First-principles data

When the (11-20) MgN2V surface (space group No. 166) (4.3 Å film) is calculated with DFT-LDA (remark: doubtful: it includes the strain energy of another functional's geometry), the surface energy per unit area is 2.73 J m⁻².

When AsCa2CdSb (space group No. 36) is calculated with GGA-PBEsol, the median optical excitation energy is 2.961 eV.

We ran GGA-PBEsol on a neutral vacant Ag site (Va_Ag) (site 3 of 3) in Ag3Pt2 (space group No. 10) (30-atom cell, Pt-rich) and found that its E_f is 1.18 eV.

We ran r2SCAN meta-GGA on FeZn (space group P4/mmm) and found that its near-Fermi-level density of states (DOS, window half-width ≈ 0.2 eV) is 0.378 states/eV per atom, its average Fermi velocity is 5.864 10⁵ m/s, its spin polarisation near the Fermi level is -36.06 % and its largest local spin magnetic moment μ_spin is 2.632 μ_B.

We ran BEEF-vdW on InAl2B2As5 (space group Cm) and found that its calculated Eg (direct) is 0.351 eV.

We ran GGA-PBEsol on the (100) Ru5Ta2V surface (space group No. 55) (5.3 Å film) and found that its work function Φ is 4.31 eV.

When the (010) surface of Hf2CrN3 (space group Immm) (8.9 Å film) is calculated with HSE06 hybrid DFT, the calculated energy band gap is 0.00 eV.

When Co2PdPt (space group P-1) is calculated with EAM (force field), the mean atomic volume is 12.8 Å3/atom.

We ran GGA-PBEsol on Au3LaSr (space group No. 63) and found that its ΔEf is -0.73 eV per atom.

We ran r2SCAN+rVV10 on a neutral S vacancy (site 1 of 3) in TaMoS3Se (space group P-3m1) (36-atom cell) and found that its near-Fermi-level density of states (DOS, window half-width ≈ 0.4 eV) is 0.401 states/eV per atom.

When neutral H in an interstitial position (H_i) in Mo2PtTi3 (space group No. 123) (24-atom cell, from the pure elements) is calculated with SevenNet-0 (machine-learned potential), the E_f is -0.39 eV.

When P substituting for S (P_S) (site 1 of 3) in a sheet of Ga2In2S3Te3 (1 in 6) is calculated with vdW-DF2, the work function Φ is 5.64 eV.

When the (001) BaCrO4 surface (space group No. 63) (11.9 Å film) is calculated with TASK, the conduction band minimum below the vacuum level is 3.98 eV.

When N substituting for S (N_S) in Hf4SSe (space group No. 187) (1 in 4) is calculated with HSE06 hybrid DFT, the near-Fermi-level density of states (DOS, window half-width ≈ 0.4 eV) is 0.272 states/eV per atom.

When a neutral vacant Rh site (Va_Rh) (site 2 of 3) in Rh3W (space group No. 12) (32-atom cell) is calculated with r2SCAN meta-GGA, the average outward displacement of the defect's nearest neighbors is -0.044 Å and the largest host-atom relaxation distance is 0.089 Å.

We ran HSE06 hybrid DFT on a neutral vacant Mn site (Va_Mn) in MgMn2Te4 (space group No. 141) (28-atom cell) and found that its near-Fermi-level density of states (DOS, window half-width ≈ 0.4 eV) is 0.352 states/eV per atom, its spin polarisation near the Fermi level is 90.25 %, its net magnetic moment of the simulation cell (spin only) is 25 μ_B and its largest local spin magnetic moment μ_spin is 4.483 μ_B.

We ran DSH on Br substituting for Se (Br_Se) (site 2 of 4) in GaIn2SSe2 (space group No. 156) (1 in 16) and found that its calculated highest occupied to lowest unoccupied eigenvalue gap is 0.000 eV.

When Ga substituting for Cd (Ga_Cd) in CdCl5Cs3 (space group No. 140) (1 in 4) is calculated with HLE16, the net magnetic moment of the simulation cell (spin only) is 1.006 μ_B and the largest local spin magnetic moment μ_spin is 0.481 μ_B.

We ran HISS on Hf2S8TiZr (space group No. 156) and found that its calculated max. energy gap near EF is 1.604 eV and its calculated highest occupied to lowest unoccupied eigenvalue gap is 1.604 eV.

We ran GGA-PBEsol on a neutral Te-on-Mo antisite defect (Te_Mo) (site 2 of 2) in Mo2Te8VW (space group No. 1) (24-atom cell) and found that its near-Fermi-level density of states (DOS, window half-width ≈ 0.4 eV) is 0.299 states/eV per atom, its spin polarisation near the Fermi level is 3.77 %, its net magnetic moment of the simulation cell (spin only) is 1.225 μ_B and its largest local spin magnetic moment μ_spin is 1.605 μ_B.

When C substituting for Al (C_Al) (4-fold site) in brownmillerite-type Al2Ca2O5 (1 in 8) is calculated with HISS, the calculated max. energy gap near EF is 3.455 eV, the calculated highest occupied to lowest unoccupied eigenvalue gap is 3.455 eV, the net magnetic moment of the simulation cell (spin only) is 1 μ_B and the largest local spin magnetic moment μ_spin is 0.263 μ_B.

When a neutral vacant N site (Va_N) (next to 3 Ge) in Ge5N8Zr (space group No. 82) (28-atom cell, from the pure elements) is calculated with HSE06 hybrid DFT (remark: doubtful: it includes the strain energy of another functional's geometry), the E_f is 2.70 eV.

We ran r2SCAN+rVV10+SOC on Zn substituting for Al (Zn_Al) in AlRh5 (space group No. 65) (1 in 6) (remark: doubtful: it includes the strain energy of another functional's geometry) and found that its ΔE_sub is 1.38 eV.

We ran revTPSS on a neutral Cd vacancy in Sr2CdAs2 (space group Cmc21) (30-atom cell, from the pure elements) (remark: doubtful: it includes the strain energy of another functional's geometry) and found that its E_f is 2.14 eV.

We ran r2SCAN meta-GGA on BaGa (space group No. 194) and found that its near-Fermi-level density of states (DOS, window half-width ≈ 0.2 eV) is 1.006 states/eV per atom.

We ran r2SCAN meta-GGA on Bi substituting for Mg in MgIn2SnAs4 (space group I-42m) (1 in 5) and found that its lattice parameter a is 6.158 Å, its c lattice constant is 12.14 Å, its ⟨dNN⟩ (dopant site, 4-fold coordination) is 2.860 Å and its ΔV_atom/V_atom is 2.572 %.

When a (110)-oriented slab of BeGeN2 (about 7 Å thick (on the ordered crystal's own axes), with Cd for the outermost Be) is calculated with HISS+SOC, the calculated Eg (direct) is 2.500 eV.

When wurtzite CdO is calculated with r2SCAN meta-GGA, the Voigt–Reuss–Hill shear modulus is 15.36 GPa, the VRH Young's modulus is 43.85 GPa, the C11 is 142.2 GPa, the C12 is 111.0 GPa, the C13 is 93.98 GPa and the C33 is 92.50 GPa.

When Al substituting for Mo (Al_Mo) in Mo2Se8TaW (space group No. 44) (1 in 4) is calculated with HSE06+D3(BJ) (remark: doubtful: the cells may differ in a second way, such as a distortion that only some of them made, so their differences needn't come from the stated change), the near-Fermi-level density of states (DOS, window half-width ≈ 0.4 eV) is 0.333 states/eV per atom.

We ran HSE06 hybrid DFT on Bi substituting for Sn (Bi_Sn) in Ba2CaSe4Sn (space group No. 10) (1 in 4) (remark: doubtful: it includes the strain energy of another functional's geometry) and found that its ΔE_sub is 1.21 eV.

When Ta substituting for Mo (Ta_Mo) (8-fold site) in Mo3Nb4Ru7 (space group No. 10) (1 in 6) is calculated with HSE06 hybrid DFT, the near-Fermi-level density of states (DOS, window half-width ≈ 0.4 eV) is 0.404 states/eV per atom.

When Ge substituting for Pb (Ge_Pb) (6-fold site) in O4Pb3 (space group No. 135) (1 in 12) is calculated with DFT-LDA (remark: doubtful: it includes the strain energy of another functional's geometry), the ΔE_sub is -2.29 eV.